DFT results

* tetragonal Ba2SnBi2 (P4/mbm, #127), (100) face, 21.0 Å thick film: r²SCAN (remark: doubtful: the reference from which the result counts may be unsound) surface energy 0.27 J/m2
* orthorhombic PtNi4CuAl4 (Amm2, #38), (010) face, 3.8 Å thick film: PBEsol surface energy 2.04 J/m2
* InSnBi (P3m1), (11-20) surface, 5.1 Å film: TM (remark: doubtful: it includes the strain energy of another functional's geometry) surface energy 0.50 J/m2
* monoclinic Ta2W2C3Si (C2/m, #12), (010) face, 7.7 Å thick film: HSE12s (remark: doubtful: it includes the strain energy of another functional's geometry) surface energy 2.51 J/m2
* tetragonal Ta3Au2 (I4/mmm, #139), (001) face, 7.6 Å thick film: HSE03 (remark: doubtful: it includes the strain energy of another functional's geometry) surface energy 1.84 J/m2
* BaHAt (P4/nmm), (100) surface, 11.8 Å film: PBEsol surface energy 0.38 J/m2
* orthorhombic Ba5Ca (Amm2, #38), (010) face, 8.5 Å thick film: r²SCAN (remark: doubtful: the cells may differ in a second way, such as a distortion that only some of them made, so their differences needn't come from the stated change) surface energy 0.35 J/m2
* tetragonal UAsS (P4/nmm, #129), (100) face, 9.5 Å thick film: SevenNet-l3i5 (machine-learned potential) surface energy 1.09 J/m2
* tetragonal TaNb2CrN2 (P4/nmm, #129), (100) face, 6.1 Å thick film: PBEsol surface energy 2.94 J/m2
* rhombohedral HgGa4As4S (R3m, #160), (11-20) face, 8.0 Å thick film: AM05 (remark: doubtful: it includes the strain energy of another functional's geometry) surface energy 0.53 J/m2
* Mg8Au3Sn2 (Cmmm), (010) surface, 6.8 Å film: optB88-vdW (remark: doubtful: it includes the strain energy of another functional's geometry) surface energy 0.72 J/m2
* monoclinic RbLiZnO2 (C2/m, #12), (100) face, 14.3 Å thick film: r²SCAN surface energy 0.63 J/m2